DFT results

| crystal | symmetry | functional | volume per atom [Å³/atom] |
|---|---|---|---|
| CsK$_3$H$_4$O$_4$ | No. 1 | DFT-r2SCAN | 15 |